Calculated properties

Compound	Space group	Case	Method	Result	experimental value
V10Ge3Si3(100) surface	#42	-	r2SCAN meta-GGA	ΔE_ads of undissociated H2 at the r²SCAN level -0.50 eV	-
La2In	#187	-	r2SCAN meta-GGA	volume 33.3 A^3/atom	-
CsAlS3	#14	-	r²SCAN+rVV10	formation energy from the elements -1.23 eV per atom	-
Lu12Ta3MoO28	#1	-	r2SCAN meta-GGA	calculated density 9.47 g/cm3; energy relative to the most stable decomposition products 22 meV per atom; cohesive energy (E_coh) 7.23 eV per atom	-
Bi(N3)3	#2	-	r²SCAN+D4	compression modulus 22 GPa	-
LaNi4Pt	Cmmm	(221) surface	r2SCAN meta-GGA	work function Φ 3.70 eV	-
Ba2La4CuPtO10	#65	-	HSE06 hybrid DFT	volume 15.4 A^3/atom	-
Lu16Cu15CoO48	#2	-	r²SCAN+U	computed bandgap 0.39 eV	-
stannite-type CuZn2InS4	-	-	r²SCAN+rVV10	formation energy from the elements -0.80 eV per atom	-
NaSCN	#62	-	HSE06 hybrid DFT	computed direct band gap 5.37 eV; calculated density 1.72 g/cm3; energy relative to the most stable decomposition products 99 meV per atom	density = 1.73 g/cm³
CaGe4O9	#150	-	DD-RSH-CAM with spin-orbit coupling	computed bandgap 7.15 eV	-
Ba15SrO4F24	#8	-	PBE0	calculated density 4.72 g/cm3; energy relative to the most stable decomposition products 22 meV per atom	-